| crystal | case | theory | shortest center-to-ligand Mg-O distance [Å] | d_max(Mg-O), center to ligand [Å] | interatomic distance between the central magnesium atom and the nitrogen atom of the ligand [Å] | partial charge on the central Mg from IAO population analysis [e] | QTAIM atomic charge q(Mg) at the central atom [e] |
|---|---|---|---|---|---|---|---|
| gaseous Mg(acac)2(NCMe) | NCMe: acetonitrile, acac: acetylacetonato | PBE0-D3(BJ) | 1.976 | 2.002 | 2.198 | 1.64 | 1.78 |